formula & space group & functional & density of states at the Fermi energy including spin-orbit interaction [per eV per atom] \\
\hline
F12Hg3K4Na & Im-3m & r2SCAN meta-GGA & 0.43 \\
ordered YNi2Sb0.5As1.5 & P-4m2 & r2SCAN meta-GGA & 0.49 \\
Ra6NpO8 & Fm-3m & r2SCAN meta-GGA & 0.11 \\
CoSeTe & P3m1 & r²SCAN+rVV10 & 0.48 \\